rev-vdW-DF2 gives the surface reaction HCOOH_ads → HCOO_ads + H_ads on Rh(111) with 4.0 × 10¹⁴ cm⁻² of preadsorbed C (lateral cell area: 1.01 nm²) (remark: this method missed its lab check on clean surfaces' barriers; the clean surface's value is doubtful) an energy of the transition state less that on the clean surface, both relative to the gas of 0.22 eV. r²SCAN+rVV10 predicts that Ta(NtBu)(NEt2)3 adsorbed on bare Ru(0001) (molecularly adsorbed at 0.63 per nm²) has a deformation energy of the surface of 0.47 eV, a deformation energy of the adsorbate of 5.97 eV, an interaction energy of the deformed adsorbate and surface of -9.96 eV and a nonlocal dispersion term of the adsorption energy of -2.23 eV.